First-principles data

PdPtSnSr in R3m | r2SCAN meta-GGA | N(E<sub>F</sub>) 0.46 per eV per atom
Os<sub>2</sub>Ti<sub>5</sub> in R-3m | r2SCAN meta-GGA | N(E<sub>F</sub>) 0.68 per eV per atom
La2ZnAl7 in P4mm | r2SCAN meta-GGA | N(E<sub>F</sub>) 0.47 per eV per atom
BiP in C2/m | r2SCAN+rVV10 | N(E<sub>F</sub>) 0.22 per eV per atom
La<sub>6</sub>SiZn<sub>5</sub> in Cmmm | r2SCAN meta-GGA | N(E<sub>F</sub>) 0.83 per eV per atom
Ga<sub>10</sub>Ru<sub>3</sub>Yb<sub>2</sub> in P4/mbm | r2SCAN meta-GGA | N(E<sub>F</sub>) 0.71 per eV per atom
Ca2RhAl in R3m | r2SCAN+rVV10 | N(E<sub>F</sub>) 0.61 per eV per atom
Bi<sub>3</sub>NZr<sub>5</sub> in P6<sub>3</sub>/mcm | r2SCAN meta-GGA | N(E<sub>F</sub>) 0.68 per eV per atom
LaPt in Pnma | r2SCAN meta-GGA | N(E<sub>F</sub>) 0.55 per eV per atom
Ba<sub>2</sub>BiO<sub>5</sub>Zn in Cmc2<sub>1</sub> | r2SCAN meta-GGA | N(E<sub>F</sub>) 0.16 per eV per atom
Mo2Co3Ga in P63/mmc | r2SCAN meta-GGA | N(E<sub>F</sub>) 0.81 per eV per atom
LaTe<sub>2</sub> in Pma2 | r2SCAN+rVV10 | N(E<sub>F</sub>) 0.093 per eV per atom
CuSe<sub>4</sub>Sn<sub>2</sub>Sr in Cmcm | r2SCAN+rVV10 | N(E<sub>F</sub>) 0.29 per eV per atom
Ca4Mg3Ga in P4/mmm | r2SCAN meta-GGA | N(E<sub>F</sub>) 0.64 per eV per atom
SrNiAgGe in P4/nmm | r2SCAN meta-GGA | N(E<sub>F</sub>) 0.70 per eV per atom
AuMoZr<sub>6</sub> in I4/mmm | r2SCAN meta-GGA | N(E<sub>F</sub>) 0.95 per eV per atom